Formula; Symmetry; Case; Method; Remark; Result; experiment
YFBr2; -; 2D sheet; BEEF-vdW; -; "computed widest gap near the Fermi level 3.843 eV; computed gap between filled and empty levels 3.843 eV"; -
Hg3CdSTe3; Amm2, No. 38; Zn substitutional on Cd, 1/4 substitution; r²SCAN; -; "lattice constant a 4.494 Å; lattice constant b 9.045 Å; lattice constant c 12.76 Å; mean distance from the doped site to its 4 nearest neighbours 2.583 Å; change in volume per atom -1.354 %"; -
(11-20) GeSi3C surface; R-3m, No. 166; film thickness 3.6 Å; PET-OMat-S (machine-learned potential); -; surface energy 0.78 J/m²; -
(100) NiPdCo2 surface; I-4m2, No. 119; film thickness 3.6 Å; r²SCAN; -; net moment 1.27 μB per atom; -
TaNiGa; P-62m; (10-10) surface, 21.7 Å film; BEEF-vdW; -; work function 4.41 eV; -
TiTa2Si2C5; P3m1, No. 156; B substitutional on C (next to 4 Si), 1/15 substitution; rev-vdW-DF2; -; density of states within about 0.4 eV of the Fermi level 0.278 states/eV per atom; -
CuAu2Pd2; C2/m, No. 12; -; BEEF-vdW; doubtful: the average over energy may be far from the value at the Fermi level itself, and can even change the other way; density of states within about 0.4 eV of the Fermi level 0.458 states/eV per atom; -
(100) Ca4SrS5 surface; C2/m, No. 12; film thickness 11.6 Å; r²SCAN; -; surface energy 1.32 J/m²; -
SnTi2Ba3O9; Cmm2, No. 35; neutral vacancy on the Ti sublattice, 30-atom supercell, referenced to the pure elements; SevenNet-l3i5 (machine-learned potential); -; defect formation energy 13.89 eV; -
NbMoWSSe5; Cm; -; GFN1-xTB (tight binding); -; computed band gap 0.00 eV; -
thortveitite-type In2Si2O7; -; Au substitutional on In, 1/6 substitution; HSE06; -; "computed widest gap near the Fermi level 2.744 eV; computed gap between filled and empty levels 2.744 eV"; -
Na2H4NiSe2O10; P-1; Nb substituting for Se, 1 in 4; HSE06; -; "lattice constant a 5.615 Å; lattice constant b 5.968 Å; lattice constant c 7.286 Å; mean distance from the doped site to its 4 nearest neighbours 1.853 Å; change in volume per atom 1.170 %"; -
AgPdRb2F6; I4/mmm, No. 139; -; HSE06; -; density of states within about 0.4 eV of the Fermi level 0.243 states/eV per atom; -
Au2Sc2Ba2Te3Se3; Pm, No. 6; -; PET-MAD-S 1.6 (machine-learned potential); -; volume 29.2 Å³ per atom; -
MgYCo2Cu2; Imm2; -; r²SCAN; -; energy of formation -0.12 eV per atom; -
NiPdMg2; P4/mmm, No. 123; -; optB86b-vdW; -; density of states within about 0.4 eV of the Fermi level 0.382 states/eV per atom; -
CaAu2Al; R-3m; (11-20) surface, 4.5 Å film; HSE06; doubtful; density of states within about 0.2 eV of the Fermi level 0.277 states/eV per atom; -
(0001) Zn3Ta surface; P63/mmc, No. 194; film thickness 6.7 Å; LDA; doubtful: it includes the strain energy of another functional's geometry; surface energy 2.28 J/m²; -
NbRbS3; Cmc21, No. 36; -; HSE06; -; computed smallest direct gap 0.172 eV; -
ScTi3; -; (001) film, about 9 Å thick ({0001} on the underlying hexagonal axes), with Y for the outermost Sc; r²SCAN; -; density of states within about 0.2 eV of the Fermi level 1.244 states/eV per atom; -
(11-20) CuNiSrSi surface; R3m, No. 160; film thickness 4.0 Å; LDA; -; density of states within about 0.2 eV of the Fermi level 0.958 states/eV per atom; -
LaPt; Fm-3m; (110) surface, 8.4 Å film; sX-LDA; -; computed band gap 0.00 eV; bulk LaPt (Cmcm): band gap 0 eV (a metal, no gap)
MnYGe; Pnma, No. 62; Zn substitutional on Mn, 1/8 substitution; MACE-MPA-0 (machine-learned potential); -; substitution energy -0.26 eV; -
InAl4N5; I-4; (100) surface, 14.2 Å film; HISS; -; electron affinity 4.33 eV; -
Y2S2Te; Immm, No. 71; -; PET-OMAD-S (machine-learned potential); -; volume 29.1 Å³ per atom; -
BaGa2Ge2; P-3m1; -; r²SCAN; -; "lattice constant a 4.299 Å; lattice constant c 7.756 Å; density 5.644 g/cm³; mean distance to the nearest neighbour 2.717 Å; shortest distance between two atoms 2.564 Å"; -
(10-10) Y3Sb2S surface; P-3m1, No. 164; film thickness 7.2 Å; HSE06; -; work function 3.21 eV; -
Ca6S5; C2/m; (010) surface, 6.0 Å film; WC; -; electron affinity 2.56 eV; -
(11-20) NiAs-type IrSb surface; -; film thickness 8.0 Å; r²SCAN+SOC; doubtful; density of states within about 0.2 eV of the Fermi level 0.548 states/eV per atom; -
Pd2LaBaSb2; P-3m1, No. 164; P substitutional on Sb, 1/8 substitution; r²SCAN+SOC; doubtful; density of states within about 0.4 eV of the Fermi level 0.384 states/eV per atom; -
MoTa5N6; P-6, No. 174; P substitutional on N, 5.56% P-doped; HISS; -; density of states within about 0.4 eV of the Fermi level 0.192 states/eV per atom; -
(100) TiMgLi2O4 surface; I-4m2, No. 119; film thickness 10.1 Å; PBEsol; -; computed band gap 1.94 eV; -